crystal & symmetry & case & functional & remark & result \\
\hline
amorphous InGaZnO$_{4}$ (a-InGaZnO$_{4}$) & - & In atom (neighbours O at 2.09, 2.12, 2.19, 2.20 and 2.20 Å; nearest metal Ga at 2.92 Å; 6.23 Å from the defect) at an O vacancy holding one H (charge 0; as H on metal; the missing O was bonded to 1 In, 1 Ga and 1 Zn; nearest metals Ga at 1.8 Å, Zn at 2.1 Å, In at 2.5 Å, Zn at 2.7 Å and Zn at 3.2 Å) & LAK on r²SCAN geometries & not checked against measurements; a learned potential made the glass; it may ionize in a larger cell; the isotropic part lacks core polarization; this form is never the stable one in HSE06 & ¹¹⁵In isotropic hyperfine coupling constant 80.0 MHz; ¹¹⁵In hyperfine coupling tensor principal component (smallest in magnitude) 79.0 MHz; ¹¹⁵In HFCC (intermediate-magnitude principal component) 80.0 MHz; largest-magnitude principal value of the ¹¹⁵In hyperfine tensor 81.0 MHz \\
CoSi & P213 & free-standing 0.44 nm thick (100) film, 8 atomic layers, both faces Co/Si-terminated and cut 1.32 Å above the next Co/Si layer & r²SCAN & not checked against measurements; magnetic here, unlike the bulk, perhaps spuriously & per-atom excess energy E$_{exc}$ vs. bulk (0 K) 0.755 eV atom⁻¹; effective surface energy γ$_{eff}$ at 0 K (excess energy per nominal area) 2.52 J m⁻² \\
surface reaction CH$_{2}$CHCHCO_ads → CHCHCHCO_ads + H_ads on single-crystal Ru(0001) & - & - & rev-vdW-DF2 & - & TS C···H distance (bond cleavage) 1.45 Å; ν‡ (magnitude of the imaginary frequency, fixed slab) 769 1/cm; Bader charge on the adsorbate in the transition state (net) -0.92 e; zero-point energy contribution to the forward activation barrier -0.16 eV \\
an extra Sr atom in amorphous Si3N4 & - & charge 0, mean over cells' lowest sites & PBEsol on r²SCAN geometries & not checked against measurements; a learned potential made the glass; the guest binds to a flaw of the glass in some cells & heat of solution relative to bulk Sr -1.86 eV; solution energy (atomic Sr reference) -3.68 eV \\
(010) surface of α-MoO$_{3}$ with 7.0 HF per nm² adsorbed on the clean surface & - & surface unit cell of 1.29 nm² & r²SCAN+rVV10 & a rebuilt layer, which a real surface needn't reach; from a provisional projection; the slab may be too thin & mean ICOHP of the intact O–Mo back bonds before modification, for surface O bonded to 1 H of the added atoms -5.20 eV; ⟨ICOHP⟩ of intact O–Mo backbonds, after modification, surface O with 1 added H -5.36 eV \\
the aqueous cleavage of the Si-N bond of Si(NH2)3-N(SiH3)2 (a cluster model of silicon nitride) by water (helped by ethylenediamine) & - & 3 further explicit waters, etchant at 1 mol/L, a second alternative to the lowest path found, associative path & ωB97M-V/C-PCM//B3LYP-D4 & this method missed its lab check; ωB97M-V's Si-N barriers are far below those from measured etch rates & activation free energy at 25 °C (largest rise from the reactants or any earlier minimum) 98.5 kJ mol⁻¹ \\
polar orthorhombic (Pca21) ZrO2 with Sc on 18.8% of the cation sites and compensating vacancies on 4.69% of the O sites & - & stress-free, one quasi-random Zr26Sc6O61 cell & r²SCAN & a more distorted form of the stress-free polar phase is lower & tr(ε^S)/3 (static, relative) 28.7; static dielectric constant along the long a axis at fixed strain 22.2; static dielectric tensor component ε$_{22}$ at constant strain 27.7; static dielectric constant along the polar c axis at fixed strain 36.3 \\
the reaction CH3C(O)CHCHCHCH* → CH3C(O)CHCHCHC* + H* on Rh(211) & - & - & harmonic transition-state theory on rev-vdW-DF2 & this method missed its lab check on barriers & base-10 logarithm of the forward reaction rate constant in s⁻¹ at 200 °C 11.7; base-10 logarithm of the forward reaction rate constant in s⁻¹ at 300 °C 11.9; base-10 logarithm of the forward reaction rate constant in s⁻¹ at 400 °C 12.1; log10 of the reverse rate coefficient in s⁻¹ per surface site at 300 °C, for unit coverages of the reacting species 5.4 \\
gas-phase reaction AsCl2(hmds) → AsCl2 + hmds & - & hmds: bis(trimethylsilyl)amido & PBE0-D3(BJ) & not checked against measurements & bond dissociation enthalpy at 298 K 304.4 kJ mol⁻¹; reaction entropy at a temperature of 298 K and a pressure of 1 bar 221 J/(mol K) \\
Sc-substituted wurtzite GaN (8.33% cation-site substitution) & - & (0001)-oriented film at +2% biaxial strain, single Ga$_{44}$Sc$_{4}$N$_{48}$ special quasirandom structure, lowest unconstrained polarization-switching path found for 48 formula units & PBEsol & not checked against measurements & energy barrier to polarisation reversal, ΔE$_{b}$ 94.8 meV per formula unit \\
neutral Se atom interacting with a neutral Rh atom in vacuum & - & most stable electronic state found & scalar-relativistic r²SCAN & - & HOMO level at 1.3 Å separation -4.82 eV; HOMO level at 1.4 Å separation -4.77 eV; HOMO level at 1.5 Å separation -4.79 eV; HOMO level at 1.6 Å separation -4.89 eV; HOMO level at 1.8 Å separation -5.09 eV; HOMO level at 2 Å separation -5.05 eV \\
W(110) (clean surface) & - & reaction HfCp(NMe2)3 → C11H22HfN3* + H* (by C-H scission; HfCp(NMe2)3 = (cyclopentadienyl)tris(dimethylamido)hafnium) at a full inhibitor layer of pyrrole (bound by pyrrole → C4H4N* + ½ H2; 4.7 per nm²), 1.48 nm² surface unit cell & optB88-vdW//r²SCAN+rVV10 & not checked against measurements & transition-state energy referenced to the reactants at infinite separation 0.72 eV; activation barrier relative to the adsorbed state 1.98 eV; E$_{TS}$(inhibited) − E$_{TS}$(uninhibited), each at its best site 3.24 eV \\
homogeneous gas reaction in which Pt(CH$_{3}$)$_{2}$(CO) oxidatively adds H$_{2}$ to afford PtH$_{2}$(CH$_{3}$)$_{2}$(CO) & - & - & ωB97X-D3(BJ) & - & Hirshfeld stockholder charge of the first reactant's platinum atom 0.26 e; length of the reacting H–H bond in the second reactant 0.76 Å; Mayer bond order of the reacting H–H bond in the second reactant 1.00 \\
In-Ga-O in the amorphous phase (In:Ga at. ratio 1:1) & - & Ga atom (neighbours O at 1.81, 1.82 and 1.88 Å; H at 1.66 Å; nearest metal Ga at 3.01 Å; 1.66 Å from the defect) at an O vacancy holding two H (charge +2; as one H on metal and a hydroxyl; the missing O was bonded to 2 In and 1 Ga; nearest metals Ga at 1.9 Å, In at 2.3 Å, In at 2.3 Å, Ga at 3.6 Å and In at 3.7 Å) & HSE06 ΔSCF on r²SCAN geometries & not checked against measurements; a learned potential made the glass; without the cell's charged background, about 0.2 eV higher per unit of positive charge & Ga 2p core-level shift (CLS) from the mean Ga binding energy in the pristine film 0.23 eV \\
Si$_{27}$C$_{18}$O$_{45}$H$_{54}$ model of porous organosilicate glass (SiCOH) with two methyls for every three silicon atoms & - & reaction Si-O + HCl → Si-Cl + H-O of one molecule with one Si-O bond, scission of a representative 1.62 Å bond, with 3 O and 1 C around the attacked silicon and 2 Si subtending 150° at the leaving oxygen & r²SCAN+rVV10 & this method missed its lab check on reaction energies; the glass is a bond-switching model & Δ$_{r}$G at 25 °C and gas partial pressures of 1 bar each 0.94 eV; Δ$_{r}$G at 400 °C and gas partial pressures of 1 bar each 1.49 eV; Δ$_{r}$G at 900 °C and gas partial pressures of 1 bar each 2.20 eV \\
Ga-Zn-O in the amorphous phase (Ga:Zn at. ratio 5:1) & - & O atom (bonded to 2 Ga and 1 Zn; 2.82 Å from the defect) at an O vacancy holding two H (charge 0; as two H on metals; the missing O was bonded to 3 Ga; nearest metals Ga at 1.6 Å, Ga at 2.0 Å, Ga at 2.1 Å, Ga at 3.5 Å and Ga at 3.5 Å) & r²SCAN & such values missed their lab check; a learned potential made the glass & ¹⁷O NMR quadrupolar coupling parameter C_Q 2.80 MHz; quadrupolar asymmetry 0.02 \\
otherwise H-covered Ge(001)-2×1 with its in-plane lattice constant strained by −1.5% & - & reaction Cl* + H* → HCl(g) (recombinative desorption) with one atom from each of two neighbouring top atoms that aren't dimerised (GeH-Cl and GeH-H), surface cell area 2.48 nm² & rev-vdW-DF2//r²SCAN+rVV10 & r2SCAN+rVV10 missed its lab check on barriers; a lower path may exist & activation energy barrier (E$_{a}$) 1.67 eV; energy barrier of the reverse surface reaction, from adsorbed products 1.34 eV \\
model ruthenium native oxide, disordered RuO$_{2}$ on Ru(0001), OH density 3.8 per nm² & - & reaction aniline → NHPh* + H* (by N-H scission), at a gas pressure of 10 Pa, in a 1.57 nm² simulation cell & transition-state theory on r²SCAN+rVV10 & this method missed its lab check on sticking probabilities; one patch of a glass that a learned potential made; with estimated vibrations & log10 of the forward prefactor in s⁻¹ at 250 °C, with the adsorbed state as the initial state 14.0; base-10 logarithm of the unimolecular rate constant from the adsorbed state in s⁻¹ at 250 °C 2.1 \\
AlMe3 adsorbed on bare α-Al2O3(0001) & - & coverage 0.73 per nm², intact & ωB97M-V//r²SCAN+rVV10 & not checked against measurements; counts from the monomer, though the vapour can be largely dimers; at best metastable, as a reacted form is lower in r2SCAN+rVV10 & adsorption energy E$_{ads}$ (negative = exothermic) -3.85 eV \\
Al(CH3)2F adsorbed on Al/Co-terminated CoAl(110) & - & - & detailed balance with unit sticking on optB88-vdW//rev-vdW-DF2 & the same calculation in rev-vdW-DF2 missed its lab check on binding energies; some starts fell apart, so it may be short-lived & log₁₀ of the desorption rate coefficient in s⁻¹ at 200 °C 3.8; log₁₀ of the desorption rate coefficient in s⁻¹ at 300 °C 6.1; log₁₀ of the desorption rate coefficient in s⁻¹ at 400 °C 7.8 \\
MgO & - & Ge$_{\mathrm{Mg}}$ center, neutral charge state, defect density 1×10²⁰ cm⁻³ & PBEsol (partly with r²SCAN force constants) + T-matrix and Boltzmann transport & the same calculation in r2SCAN missed its lab check & average phonon-defect scattering rate at 2 THz due to the mass difference only 0.51 ns⁻¹; average phonon-defect scattering rate at 3 THz due to the mass difference only 4.0 ns⁻¹; average phonon-defect scattering rate at 4 THz due to the mass difference only 28 ns⁻¹; average phonon-defect scattering rate at 6 THz due to the mass difference only 150 ns⁻¹; average phonon-defect scattering rate at 8 THz due to the mass difference only 31 ns⁻¹; average phonon-defect scattering rate at 12 THz due to the mass difference only 18 ns⁻¹ \\
clean Si(001)-2×1, calculated in a cell of four dimers & - & reaction AsH3(g) → AsH2* + H* (dissociative adsorption) at the two atoms of one dimer (bare Si and bare Si), 1.18 nm² cell & RPBE//r²SCAN+rVV10 & not checked against measurements & reactant adsorption energy (negative if bound) -0.42 eV; reaction energy with the separated reactants as the zero of energy, to the product -1.88 eV \\
MoOBr$_{2}$ on Mo(110) with 8.9 preadsorbed C atoms per nm² & - & 1.12 nm² surface supercell & optB88-vdW//rev-vdW-DF2 & the same calculation in rev-vdW-DF2 missed its lab check on clean surfaces; the surface itself rearranges; the layer rearranges into a higher form than its reference, and a lower one may exist; an adsorbed state may be short-lived; the layer has a lower arrangement that the search missed; may include a further rebuilding of the surface & E$_{ads}$ (negative if bound) -6.14 eV \\
Cu & Fm$\bar{3}$m & Mg_Cu + N_i defect complex, supercell with 108 lattice sites & PBEsol on rescaled r²SCAN geometries & not checked against measurements & binding energy (most stable structure identified, positive for attraction and negative for repulsion) 0.339 eV \\